Simulation summary

6H-SiC [P63mc], Ge substituting for C (site 3 of 3), 1 in 24
functional: r²SCAN
a-axis length: 3.114 Å
c-axis length: 15.29 Å
⟨d⟩ from the doped site to its 4 NNs: 2.142 Å
relative change in volume per atom: 3.516 %

RhMo2Ti2 [I4/mmm, No. 139], Mo-site Hf, 1 out of 10
functional: r²SCAN
a-axis length: 3.130 Å
c-axis length: 15.79 Å
⟨d⟩ from the doped site to its 8 NNs: 2.766 Å
relative change in volume per atom: 1.286 %